PBE+D3(BJ) gives a neutral monovacancy in Se in P3121 (27-atom cell, chemical potentials of the pure elements) an energy of formation of 1.30 eV.
PBEsol gives a neutral O vacancy (site 2 of 2) in Li3Al2GaO6 in C2/m (48-atom cell, from the pure elements) an energy of formation of 5.97 eV.